Simulation summary

| Compound | Symmetry | Method | Result | expt. |
|---|---|---|---|---|
| AgSbSn3Te5 | Cm, No. 8 | r²SCAN+rVV10 | mass density 6.73 g/cc; E_compound − E_competing phases 19 meV per atom; E_coh 3.09 eV per atom | - |
| B6Ga2Ni21 | Fm-3m, No. 225 | r²SCAN | mass density 8.56 g/cc; E_compound − E_competing phases -9 meV per atom; E_coh 5.13 eV per atom; DOS at E_F 0.53 per eV per atom | - |
| Ti5CuSb3 | P63/mcm | r²SCAN | mass density 7.05 g/cc; E_compound − E_competing phases -49 meV per atom; E_coh 4.43 eV per atom; DOS at E_F 0.53 per eV per atom | - |
| Na2SiO3 | Cmc21 | r²SCAN | mass density 2.65 g/cc; E_compound − E_competing phases -52 meV per atom; E_coh 5.11 eV per atom | density = 2.614 g/cm³ |
| anti-CdI2-type OTi2 | P-3m1, No. 164 | r²SCAN+rVV10 | mass density 5.14 g/cc; E_compound − E_competing phases 8 meV per atom; E_coh 6.25 eV per atom; DOS at E_F 0.31 per eV per atom | density = 5 g/cm³ (hexagonal, X-ray density) |
| Li2Mn2O12P3 | P2_1/c, No. 14 | r²SCAN+U | mass density 3.24 g/cc; E_compound − E_competing phases 8 meV per atom | - |
| AlCu3S4 | P-43m, No. 215 | r²SCAN+rVV10 | mass density 4.06 g/cc; E_compound − E_competing phases 3 meV per atom; E_coh 4.18 eV per atom; DOS at E_F 0.71 per eV per atom | - |
| As2Ba | C2/c, No. 15 | r²SCAN+rVV10 | mass density 5.11 g/cc; E_compound − E_competing phases 43 meV per atom; E_coh 3.73 eV per atom | - |
| HfTa3Ge | P4/nmm | PBE | mass density 14.15 g/cc; E_compound − E_competing phases 60 meV per atom; E_coh 7.18 eV per atom; DOS at E_F 0.96 per eV per atom | - |
| Au2Cs4Pd | I-42d, No. 122 | PBE | mass density 5.27 g/cc; E_compound − E_competing phases 21 meV per atom; E_coh 1.97 eV per atom | - |
| Pt2Te3 | P2_1/m, No. 11 | optB86b-vdW | mass density 10.80 g/cc; E_compound − E_competing phases 53 meV per atom; DOS at E_F 0.47 per eV per atom | - |
| Fe7Sn | Im-3m, No. 229 | r²SCAN | mass density 8.26 g/cc; E_compound − E_competing phases 73 meV per atom; E_coh 4.42 eV per atom; DOS at E_F 0.47 per eV per atom | - |